{"compound": "In4SbAs3", "space_group": "P-43m", "system": "dilute Pd solute", "method": "r2SCAN+rVV10", "remark": "it replaces As", "heat of solution at saturation [eV]": 2.14, "change of volume [Å³ per solute atom]": -6.1}
{"compound": "monoclinic HfO2", "space_group": "P2_1/c", "system": "S–Cu complex (S_O–Cu_i)", "method": "DFT (r2SCAN)", "remark": "S_O–Cu_i(+7) may not be converged; the host may rearrange around S_O–Cu_i(+7); a level of S_O–Cu_i may be missing", "binding energy (positive if they attract) (S_O(+4) + Cu_i(+3) → S_O–Cu_i(+7)) [eV]": -1.74}
{"compound": "Ga3 Ni2", "space_group": "P-3m1", "system": "(10-10) surface, outermost layer half a layer of Ga, subsurface NiGa", "method": "DFT (r2SCAN)", "outer atoms move out from slab middle (Ga) [Å]": -0.07}
{"compound": "N2 O6 Sr1", "space_group": "Pa-3", "system": "interstitial Li atom", "method": "r2SCAN with HSE06 band edges", "remark": "further charges may be stable", "transition level above valence band (+1/0) [eV]": 4.26, "transition level below conduction band (+1/0) [eV]": 1.62}
{"compound": "Se4 Y3", "space_group": "C2/m", "system": "(201) surface, outermost layer Se, subsurface Y", "method": "r2SCAN+rVV10", "outer atoms move out from slab middle (Se) [Å]": -0.03}
{"compound": "B-Ta2O5", "space_group": "C2/c", "system": "Na replacing Ta", "method": "hybrid DFT (HSE06)", "transition level above valence band (0/-1) [eV]": 1.81, "transition level below conduction band (0/-1) [eV]": 2.89}
{"compound": "NiPt2Ag", "space_group": "R-3m", "system": "(10-11) surface, ending in half a plane of Ag over Pt", "method": "DFT (r2SCAN)", "moment within spheres of topmost atoms (Ni) [μB]": 1.21}
{"compound": "Co1 Mn1 Sb1", "space_group": "Fm-3m", "system": "(110) surface, outermost layer Co1 Mn1 Sb1, subsurface Co1 Mn1 Sb1", "method": "DFT (r2SCAN)", "work function [eV]": 4.39}